Calculated properties

PBEsol run on Ir2In3 (space group P-3m1) finished: lowest optical phonon at the zone centre (negative if imaginary) = 91.00 cm⁻¹
r²SCAN run on AuCuGa2Te2Se2 (space group C2) finished: density = 6.531 g/cm³, mean distance to the nearest neighbour = 2.487 Å, lattice constant a = 13.33 Å, lattice constant b = 5.860 Å, lattice constant c = 5.892 Å, β of the conventional cell = 116.1 °